{"formula": "Sr2Cu3O4Br2", "sg": "I4/mmm", "case": "(001) surface, ending in half a plane of Br over Sr", "xc": "DFT (r2SCAN)", "surface energy γ [J/m^2]": 0.42}
{"formula": "F1 O5 Se1 Sr1 V1", "sg": "Pbca", "case": "Cl substitutional on O, site 8c at 0.13 0.61 0.39", "xc": "r2SCAN with HSE06 band edges", "300 K emission peak width (FWHM) for capture of a VBM hole by the 0 charge state [eV]": 0.72}
{"formula": "tavorite-type Fe(SO4)F", "sg": "C2/c", "xc": "r2SCAN+U", "E_f [eV per atom]": -1.81}
{"formula": "GaSb1−xAsx (x = 0.511)", "sg": "F-43m", "case": "random-alloy phase", "xc": "hybrid DFT (HSE06)", "calculated SOC-corrected band gap [eV]": 0.73, "calculated bandgap bowing coefficient b [eV]": 1.12}